At the PBEsol level, Mg2Hg3Te5 (magnesium mercury telluride) (I-4m2) (-0.8% biaxial strain in the (001) plane) shows a volume of 33.9 Å3/atom.
At the HSE06 level, the Ta-Cu compound TaCu (Pm-3m) (remark: doubtful: it includes the strain energy of another functional's geometry) shows a formation energy of 0.23 eV per atom.
According to rev-vdW-DF2, Zr4S2Se5Te (P3m1) (-1.5% biaxial strain in the (0001) plane) has a density of states within about 0.4 eV of the Fermi energy of 0.213 states/eV per atom, a strain-induced change in total energy of 4.250 meV/atom and an average in-plane stress (tensile positive) of -1.879 GPa.
At the LDA+SOC level, UPd2Si2 (I4/mmm) (+3.6% biaxial strain in the (001) plane, other dimensions held) shows a density of states within about 0.4 eV of the Fermi energy of 1.466 states/eV per atom, a maximum local spin moment of 1.530 μ_B and a largest absolute orbital contribution to an atom's magnetic moment of 2.750 μ_B. In the lab, unstrained UPd2Si2 (ThCr2Si2 type, I4/mmm) shows an ordered moment of 1.9 μB (for U, 8 K, elastic neutron scattering).
At the HSE06 level, In2AsP (P4/nmm) shows a density of states within about 0.4 eV of the Fermi energy of 0.411 states/eV per atom.
According to PET-MAD-S 1.6+D3(BJ) (machine-learned potential), Ba4SbTe2F (I4/mmm) has a Hill shear modulus of 19.81 GPa, an E_Hill of 48.17 GPa, a C11 of 79.08 GPa, a C12 of 8.07 GPa, a C13 of 6.98 GPa and a C33 of 55.55 GPa.
At the PBEsol+SOC level, the Cr-In-Al compound CrInAl2 (I4/mmm) shows a density of states within about 0.4 eV of the Fermi energy of 0.396 states/eV per atom, a maximum local spin moment of 2.153 μ_B and a largest absolute orbital contribution to an atom's magnetic moment of 0.002 μ_B.
At the PBEsol+SOC level, MgFeCu2N (magnesium iron copper nitride) (P4/mmm) shows a density of states within about 0.4 eV of the Fermi energy of 0.554 states/eV per atom, a maximum local spin moment of 1.715 μ_B and a largest absolute orbital contribution to an atom's magnetic moment of 0.071 μ_B.